First-principles data

Crystal; Symmetry; System; Method; Shortest Er–S separation, defect charge +1 [Å]; Distance of the Er atom from the lattice site, charge +1 [Å]
cubic CdS; F-43m, No. 216; Er on the Cd site; DD-RSH-CAM; 2.60; 0.04